DFT results

* tetragonal MgGeO₂ (space group No. 99): DFT (LDA) CBM effective mass 0.68 mₑ
* rhombohedral AlLiPCl (space group No. 160): PET-OMAD-S (machine-learned potential) enthalpy of formation -0.3 eV per atom